* LaPtZn2 (space group R3m): HSE06 (remark: doubtful: it includes the strain energy of another functional's geometry) formation energy from the elements -0.73 eV/atom
* Au6As3Te2Se (space group Cm): GGA-PBEsol electronic DOS in a window of about ±0.4 eV centered on the Fermi energy 0.436 states/eV per atom
* Sc2AsO2 (space group I4/mmm): GGA-PBEsol formation energy from the elements -2.64 eV/atom
* Mg3Mn3Se4Te2 (space group P3m1), +2% biaxial strain in the (0001) plane: v2-sregTM (remark: not the ground state) net magnetic moment μ 1.25 μ_B/atom